Simulation summary

vdW-DF3-opt2 gives CdAgCs2 in R3m a single-layer E_vac − E_VBM (E_vac − E_F for a metal) of 2.21 eV, a vacuum potential step across an isolated monolayer of 0.00 eV, a calculated bandgap difference ΔE_g (isolated layer minus bulk crystal) of 0.00 eV, an areal magnetization of an isolated monolayer of 0 μB per nm² and an exfoliation energy of 10.5 meV Å⁻².

vdW-DF-cx predicts that Sr2N in R-3m has a single-layer E_vac − E_VBM (E_vac − E_F for a metal) of 3.48 eV, a vacuum potential step across an isolated monolayer of 0.00 eV, a calculated bandgap difference ΔE_g (isolated layer minus bulk crystal) of 0.00 eV, an areal magnetization of an isolated monolayer of 0 μB per nm² and an exfoliation energy of 60.5 meV Å⁻².